First-principles data

According to RPBE on r2SCAN geometries, B on W's site in amorphous WN (mean over sites) (remark: not checked against measurements; a learned potential made the glass; some hops differ from the host atom's; only 2 sites gave a value; sites were chosen for an easy hop of the host's atom) has an attractive interaction energy with a neighbouring W vacancy (negative if repulsive) of 0.26 eV.
At the RPBE on r2SCAN geometries level, substitutional Pd on the W site in amorphous W36Si14N50 (averaged over the different sites) (remark: not checked against measurements; a learned potential made the glass; only 1 site gave a value; sites were chosen for an easy hop of the host's atom) shows an attractive interaction energy with a neighbouring W vacancy (negative if repulsive) of 0.73 eV.